| compound | case | method | remark | bulk-to-segregation-site energy difference for the solute, substitutional in bulk NiAl as reference (negative = exothermic segregation) [eV] |
|---|---|---|---|---|
| NiAl (CsCl prototype), Σ3 (111)[1-10] symmetric tilt grain boundary, Ni on Al site | substituting on the most compressed Al site, one antisite atom per 0.57 nm² | r2SCAN | not checked against measurements | -0.08 |